Simulation summary

Crystal	Symmetry	Theory	Estimated Ce³⁺ 5d→4f emission energy [eV]
CuCa3Sr3Li8P3N12	P2_1	an estimate of Ce³⁺'s light (r2SCAN+U ΔSCF and a learned potential's force constants, scaled to measurement)	1.26